First-principles data

According to r2SCAN, the recoil ejection of H2O from the surface of fluorinated monoclinic HfO2(001), with 7.6 bridging F per nm², then modified (added HF: 5.7 per nm²) (COM kick to H$_{2}$O along the outward normal, 1 O-Hf bond to slab, group's O at depth 0.31 Å from topmost atom, A$_{cell}$ = 1.06 nm², T = 0 K) (remark: not checked against measurements) has a ΔE for removal of neutral H$_{2}$O to infinity (all atoms frozen) of 1.76 eV.

At the r2SCAN level, the recoil ejection of AlCl from the surface of initially bare Al(111), then modified (added Cl: 3.6 per nm²) (kick along the outward normal to the group fragment of 1 Al and 1 Cl as a whole with ligands that it shared with its neighbours, which has 8 Al-Al and 1 Cl-Al bonds to the surface and whose Al lies 3.55 Å below the highest atom, 0.83 nm² cell at 0 K) (remark: this method missed its lab check on differences between elements' cohesive energies) shows a frozen-atom removal energy (to take neutral fragment of 1 Al and 1 Cl far away with every atom frozen) of 3.60 eV.

According to RPBE on r2SCAN geometries, the recoil ejection of H from the surface of initially bare Si(100), with buckled dimers (p(2×2)), then modified (added HCl: 3.4 per nm²) (kick along the outward normal to the H atom, which has 1 H-Si bond to the surface and lies 0.52 Å below the highest atom, 1.18 nm² cell at 0 K) (remark: the same calculation in r2SCAN missed its lab check on differences between elements' cohesive energies) has a vertical dissociation energy for removing a neutral hydrogen atom at fixed geometry of 3.36 eV.

According to r2SCAN+rVV10 on r2SCAN geometries, the recoil ejection of F from the surface of GaN(10$\bar{1}$0) terminated by one F per surface Ga atom and one H per surface N atom (topmost F, bonded to 1 surface Ga atom, initial velocity along the outward normal, 0.99 nm² supercell, T = 0 K) (remark: not checked against measurements) has a vertical dissociation energy for removing a neutral fluorine atom at fixed geometry of 5.78 eV.

According to PBEsol on r2SCAN geometries, the recoil ejection of MoCl from the surface of (110) surface of molybdenum, initially bare, with 3.6 chlorine atoms added per square nanometer (kick along the outward normal to the group MoCl as a whole with ligands that it shared with its neighbours, which has 10 Mo-Mo and 2 Cl-Mo bonds to the surface and whose Mo lies 1.92 Å below the highest atom, 0.84 nm² cell at 0 K) (remark: the same calculation in r2SCAN missed its lab check on differences between elements' cohesive energies) has a ΔE for removal of neutral MoCl to infinity (all atoms frozen) of 10.12 eV.

At the r2SCAN+rVV10 on r2SCAN geometries level, the recoil ejection of Si from the surface of reconstructed adsorbate-free β-Si$_{3}$N$_{4}$(0001) (25° off-normal (outward) kick at a random open azimuth on the Si atom 0.66 Å under the highest atom, 3-fold Si-N bonded to the surface, 1.50 nm² surface cell at 0 K) (remark: not checked against measurements) shows a vertical dissociation energy for removing a neutral silicon atom at fixed geometry of 13.30 eV.

According to RPBE on r2SCAN geometries, the recoil ejection of H2O from the surface of SiO$_{2}$(0001) (α-quartz) with 9.7 geminal silanols/nm², post-modified with 4.2 HCl/nm² (COM kick to H$_{2}$O along the outward normal, 1 O-Si bond to slab, group's O at depth 3.30 Å from topmost atom, A$_{cell}$ = 1.44 nm², T = 0 K) (remark: not checked against measurements) has a ΔE for removal of neutral H$_{2}$O to infinity (all atoms frozen) of 3.48 eV.

According to r2SCAN, the recoil ejection of GeH2 from the surface of Si0.5Ge0.5(100)-(2×1), with one H on each dimer atom, then modified (added HCl: 2.4 per nm²) (kick along the outward normal to the group GeH2 as a whole, which has 2 Ge-Si bonds to the surface and whose Ge lies 3.18 Å below the highest atom, 1.22 nm² cell at 0 K) (remark: not checked against measurements) has a ΔE for removal of neutral GeH$_{2}$ to infinity (all atoms frozen) of 4.62 eV.